DFT results

Sr2Bi2O7 in C2/m | B1WC | calculated band gap 2.40 eV
Pd$_{3}$Au$_{2}$In$_{2}$ in C2/m, in the Pd$_{3}$Cu$_{2}$In$_{2}$ lattice | LDA | DOS near E$_{F}$ (about ±0.2 eV) 0.311 states/eV per atom
Zr$_{6}$GaN in R-3 | PBEsol | DOS near E$_{F}$ (about ±0.2 eV) 0.943 states/eV per atom
bismuth antimonate in Cmc2$_{1}$ | r2SCANh | calculated band gap 3.61 eV
Zn4S3Se in P-4m2 | Stillinger-Weber (force field) | Voigt–Reuss–Hill shear modulus 27.29 GPa | Young's modulus (Voigt–Reuss–Hill average) 73.66 GPa | C11 118.2 GPa | C12 57.59 GPa | C13 67.05 GPa | C33 114.5 GPa
SrFeCr$_{2}$O$_{8}$ in P-3m1 | PBEsol | bulk modulus 75 GPa
HfNbSi$_{2}$C$_{4}$ in P3m1 | PBEsol | DOS near E$_{F}$ (about ±0.2 eV) 0.377 states/eV per atom
Al$_{4}$As$_{3}$Sb in P-4m2 | r2SCAN | hole effective mass m$_{h}$* harmonically averaged over directions 0.259 m₀
Ba$_{2}$FePtO$_{6}$ in Fm-3m, under biaxial strain of +1.6% in the (110) plane, other dimensions fixed | MACE-MPA-0 (machine-learned potential) | strain-induced change in total energy 6.915 meV per atom | half-trace of the in-plane stress tensor (compression negative) 4.911 GPa
U2Ru2Ga in P4/mbm | PBEsol+SOC | calculated band gap 0.00 eV
Ba$_{2}$LaAcO$_{4}$I$_{2}$ in Pm, Amm2 ordering, 53% unlike pairs | HSE03 | calculated band gap 4.43 eV
Y$_{2}$Ir$_{2}$Co in Immm, at 15 gigapascals | PBEsol | volume per atom 17.2 A^3/atom
ordered W0.5Mo0.5PAs in Cm, no. 8, under biaxial strain of +0.75% in the (010) plane | r2SCAN | maximum distance from As to its first-shell neighbors 2.644 Å | strain component in the direction normal to (010) -0.471 %
L12 VRh$_{3}$ | vdW-DF-C09 | DOS near E$_{F}$ (about ±0.2 eV) 0.594 states/eV per atom | Fermi velocity averaged over the Fermi surface 4.887 10⁵ m/s | Voigt–Reuss–Hill shear modulus 172.5 GPa | Young's modulus (Voigt–Reuss–Hill average) 430.6 GPa | C11 445.3 GPa | C12 204.3 GPa
La$_{2}$CoPtC in P4/mmm | MACE-MPA-0 (machine-learned potential) | C44 8.53 GPa | Poisson's ratio ν$_{H}$ in the Hill approximation 0.372 | longitudinal sound speed in the polycrystalline material 3.965 km s⁻¹ | v$_{t}$ (polycrystal) 1.790 km s⁻¹ | Debye temperature (elastic) 221.0 K
Al$_{6}$PSb$_{5}$ in Pmmm | HSE06 | DOS near E$_{F}$ (about ±0.4 eV) 0.395 states/eV per atom
tetragonal perovskite strontium stannate, biaxially strained by -1.5% in the (001) plane | HSE06 | calculated band gap 3.78 eV [measured: unstrained SrSnO3 (orthorhombic perovskite, Pnma): band gap 4.27 eV (indirect)]
CoNi$_{3}$Sn$_{2}$ in P-3m1, biaxially strained by -1.2% in the (0001) plane | PBEsol | calculated band gap 0.00 eV
NpI3 in P63/m | PET-OMat-S+D3(BJ) (machine-learned potential) (remark: not the ground state) | Voigt–Reuss–Hill shear modulus 13.83 GPa | Young's modulus (Voigt–Reuss–Hill average) 35.59 GPa | C11 38.93 GPa | C12 14.62 GPa | C13 27.33 GPa | C33 42.54 GPa
PdInSn in R3m | MS-PBEl (remark: doubtful: it includes the strain energy of another functional's geometry) | enthalpy of formation -0.24 eV atom⁻¹
CaH$_{2}$Se$_{2}$ in P-3m1 | rVV10 | enthalpy of formation -0.74 eV atom⁻¹
Rb2InBiI6 in R3 | MACE-MPA-0 (machine-learned potential) (remark: without LO-TO splitting) | ω$_{max}$(Γ) 105 cm-1
CdZn$_{7}$S$_{6}$Se$_{2}$ in P3m1 | HSEsol | calculated band gap 2.36 eV
SrRhF$_{6}$ in R-3m | PBEsol | a 7.216 Å | c-axis lattice parameter 6.927 Å | crystallographic density D$_{x}$ 4.856 g/cc | ⟨d$_{NN}$⟩ 2.005 Å